Simulation summary

With DFT-PBEsol, we obtain for N8Ti3Y5 (space group I4/mmm, No. 139) (C2/m order with 58% unlike pairs) a density of states N(E) averaged over approximately E_F ± 0.4 eV of 0.267 states/eV per atom, an isotropic shear modulus μ (Hill approximation) of 146.1 GPa, a polycrystalline Young's modulus (Hill) of 353.7 GPa, a relative energy E_rel (reference: R-3m ordering) of 75.34 meV/atom, a ν_H of 0.210 and a polycrystalline longitudinal sound velocity of 8.226 km s⁻¹.
Calculations on ClRuTe (space group P1, No. 1) with optB88-vdW yield a density of states N(E) averaged over approximately E_F ± 0.4 eV of 0.495 states/eV per atom.